Computed values

PBEsol+DMFT predicts that Al₅NbW₂ (I4/mmm) has a largest lasting magnetic moment of any d shell in the paramagnetic regime of 0.085 Bohr magnetons, an instantaneous d-shell moment (maximum over sites) of 1.722 Bohr magnetons and a quasiparticle mass enhancement of 1.026. PBEsol+DMFT gives Fe5CoRh2 (I4/mmm) (-1.5% biaxial strain in the (001) plane) a largest lasting magnetic moment of any d shell in the paramagnetic regime of 2.457 Bohr magnetons and an instantaneous d-shell moment (maximum over sites) of 2.714 Bohr magnetons. PBEsol+DMFT predicts that bcc palladium has a largest lasting magnetic moment of any d shell in the paramagnetic regime of 0.093 Bohr magnetons, an instantaneous d-shell moment (maximum over sites) of 0.727 Bohr magnetons and a quasiparticle mass enhancement of 1.216. PBEsol+DMFT gives CuRuW (I4mm) a largest lasting magnetic moment of any d shell in the paramagnetic regime of 0.199 Bohr magnetons, an instantaneous d-shell moment (maximum over sites) of 1.514 Bohr magnetons and a quasiparticle mass enhancement of 1.159. PBEsol+DMFT predicts that Pd₂PtMg (P4/mmm) has a largest lasting magnetic moment of any d shell in the paramagnetic regime of 0.043 Bohr magnetons, an instantaneous d-shell moment (maximum over sites) of 0.614 Bohr magnetons and a quasiparticle mass enhancement of 1.037. PBEsol+DMFT gives InV₂O₆ (C2/m) (biaxial ε∥ = +2.25%, (001) plane) a largest lasting magnetic moment of any d shell in the paramagnetic regime of 0.455 Bohr magnetons, an instantaneous d-shell moment (maximum over sites) of 1.494 Bohr magnetons and a quasiparticle mass enhancement of 1.747. PBEsol+DMFT gives Ni₃PdPtFe₅ (Amm2) a largest lasting magnetic moment of any d shell in the paramagnetic regime of 2.440 Bohr magnetons and an instantaneous d-shell moment (maximum over sites) of 2.698 Bohr magnetons. PBEsol+DMFT gives Al₂MnB₂ (P4/mbm) a largest lasting magnetic moment of any d shell in the paramagnetic regime of 1.059 Bohr magnetons, an instantaneous d-shell moment (maximum over sites) of 2.099 Bohr magnetons and a quasiparticle mass enhancement of 2.106. PBEsol+DMFT predicts that Mn₂SnSeS₂ (C2/m) (remark: not the ground state) has a largest lasting magnetic moment of any d shell in the paramagnetic regime of 3.409 Bohr magnetons and an instantaneous d-shell moment (maximum over sites) of 3.613 Bohr magnetons. PBEsol+DMFT gives Co2Ga3 (P-3m1) (-1% uniaxial strain along [0001]) a largest lasting magnetic moment of any d shell in the paramagnetic regime of 0.207 Bohr magnetons, an instantaneous d-shell moment (maximum over sites) of 1.381 Bohr magnetons and a quasiparticle mass enhancement of 1.406. PBEsol+DMFT gives MnAgO₂ (P1̄) a largest lasting magnetic moment of any d shell in the paramagnetic regime of 3.877 Bohr magnetons and an instantaneous d-shell moment (maximum over sites) of 3.957 Bohr magnetons. PBEsol+DMFT gives MoPt2Co (Cmcm) a largest lasting magnetic moment of any d shell in the paramagnetic regime of 0.544 Bohr magnetons, an instantaneous d-shell moment (maximum over sites) of 1.792 Bohr magnetons and a quasiparticle mass enhancement of 1.477.